Computed values

1. freestanding (101)-oriented tetragonal ZrO2 (P42/nmc) thin film with a thickness of 6 cation layers, indexed to 3.6 Å × 3.6 Å × 5.2 Å, uncovered surfaces, 1 Y for Zr and 1 H_i per 45 Å² of cell area, dopants in the outermost cation layer: PBEsol on r2SCAN+rVV10 geometries (remark: the same calculation in r2SCAN+rVV10 missed its lab check; the doped film is only metastable with the dopants in the middle) energy of segregation from the film centre (negative if exothermic) -1.844 eV per Y